Task: estimate the HSE06 result for a Ca-on-Ga substitution paired with a S-on-N substitution in gallium mononitride (charge +1, spin 1/2, about Cs symmetry, nucleus: Ga with 4 N at 1.92 to 1.95 Å, 1.95 Å from the atom with the most spin, mean of 2 alike) (remark: the isotropic part lacks core polarization).
Answer: principal value of A(⁶⁹Ga) closest to zero -95.3 MHz, ⁶⁹Ga A-tensor eigenvalue of intermediate magnitude -97.8 MHz and gallium-69 hyperfine parameter along the principal axis of strongest coupling -99.9 MHz

Task: estimate the HSE06 result for a Ca-on-Ga substitution paired with a missing Ga atom in monoclinic gallium sesquioxide (charge -1, spin 1/2, on the Ga site with 4 O at a mean 1.84 Å and the Ga site with 6 O at a mean 2.00 Å, about C1 symmetry, nucleus: Ga with 4 O at 1.83 to 1.85 Å, 3.96 Å from the atom with the most spin) (remark: the isotropic part lacks core polarization).
Answer: principal value of A(⁶⁹Ga) closest to zero 3.32 MHz, ⁶⁹Ga A-tensor eigenvalue of intermediate magnitude 3.72 MHz and gallium-69 hyperfine parameter along the principal axis of strongest coupling 6.41 MHz

Task: estimate the HSE06 result for a Sn-on-Ga substitution paired with a missing Ga atom in gallium monoarsenide (charge -1, spin 1/2, about C1 symmetry, nucleus: Ga with 4 As at 2.45 to 2.48 Å, 2.45 Å from the atom with the most spin) (remark: probably depends on the cell's size; sensitive to the k-mesh; the isotropic part lacks core polarization).
Answer: principal value of A(⁶⁹Ga) closest to zero -36.9 MHz, ⁶⁹Ga A-tensor eigenvalue of intermediate magnitude -45.3 MHz and gallium-69 hyperfine parameter along the principal axis of strongest coupling -48.6 MHz